Crystal & Case & Method & Remark & Result \\
\hline
α-cristobalite SiO$_2$(101) with 4.9 Q³ silanols per nm² & MoO2Cl2 adsorbed on a full inhibitor layer of (dimethylamino)trimethylsilane (bound by SiMe3(NMe2) + H* → SiC3H9* + C2H7N; 2.5 per nm²), 1.63 nm² cell, gas at 10 Pa & transition-state theory on HSE06-D3(BJ)//r2SCAN+rVV10 & not checked against measurements; with estimated vibrations & log10(equilibrium coverage) of the molecularly adsorbed species at 400 °C, as a fraction of sites and with reactions neglected -9.3 \\
adsorbate-free GaN(10-10) & etch step HF(g) → F (on 1 Ga) + H (on 1 N) (HF splitting its H-F bond, starting over Ga and N), 0.99 nm² cell & HSE06-D3(BJ)//r2SCAN+rVV10 & - & computed electronic band gap of the thin slab prior to the step, with surface states included 2.82 eV; HOMO level of the slab before the etch step (E$_{vac}$ = 0) -6.32 eV; lowest unoccupied level of the slab relative to the vacuum level before reaction -3.50 eV; computed energy gap E$_g$ of the thin slab with its surface states after reaction, before product desorption 2.89 eV \\